* pyrite-type HAlO$_{2}$, +1.6% [001] uniaxial strain: HSE06@PBE calculated energy gap 7.25 eV
* Zn2ScAl3O8 in R-3m: HSE06 hybrid DFT calculated energy gap 5.44 eV
* rhombohedral Na$_{2}$Mn$_{3}$NbO$_{8}$ in R-3m: RPBE+U (remark: not the ground state) calculated energy gap 0.00 eV
* monoclinic Ga$_{3}$AlN$_{4}$ in Cm, (001) biaxial strain, ε = +1%: HSE06@PBE calculated energy gap 3.32 eV [measured: Al0.25Ga0.75N (alloy, amorphous): optical gap = 4.1 eV (film, from transmission cutoff near 300 nm, UV-visible transmission)]
* rhombohedral CuZnGe$_{2}$O$_{6}$ in R3: PBE+U calculated energy gap 0.00 eV
* monoclinic CdZn$_{3}$Te$_{4}$ in Cm, (001) biaxial strain, ε = -1.5%: RPBE calculated energy gap 0.88 eV
* monoclinic Ta$_{5}$SbAs$_{3}$ in Cm, (001) biaxial strain, ε = +1%: DFT (PBEsol) calculated energy gap 0.00 eV
* CdMgC2S6 in R-3, +1% biaxial strain in the (0001) plane: DFT (PBE) calculated energy gap 0.95 eV
* monoclinic InGa$_{2}$AlO$_{6}$ in Cm, (010) biaxial strain, ε = +1%: revPBE+D3(BJ) calculated energy gap 2.04 eV
* orthorhombic La$_{3}$Si$_{2}$N$_{3}$O$_{4}$ in Immm: HSE03 calculated energy gap 1.90 eV
* orthorhombic NbTi$_{3}$Si$_{4}$ in Pmmm, (100) biaxial strain, ε = +1.5%: PW91 calculated energy gap 0.00 eV
* trigonal HfTaMoC$_{3}$ in P-3m1, -2.25% [11-20] uniaxial strain, lateral dimensions fixed: WC calculated energy gap 0.00 eV
* cubic perovskite BaTiO$_{3}$: r2SCAN meta-GGA calculated energy gap 2.19 eV [measured: band gap = 3.41 eV (thermal gap from high-temperature equilibrium conductivity (above 600 C), conductivity minimum vs PO2)]
* CsKHCl in P4mm, +2.4% uniaxial strain along [001], other dimensions held: GW (G0W0@PBE) calculated energy gap 5.25 eV
* rhombohedral HfGe$_{4}$SiN$_{8}$ in R3m, (10-10) plane strained biaxially by +1.6%, remaining dimensions unchanged: r2SCAN meta-GGA calculated energy gap 1.96 eV
* Ga2InP3 in P3m1, -2.25% biaxial strain in the (0001) plane: r2SCAN meta-GGA calculated energy gap 1.43 eV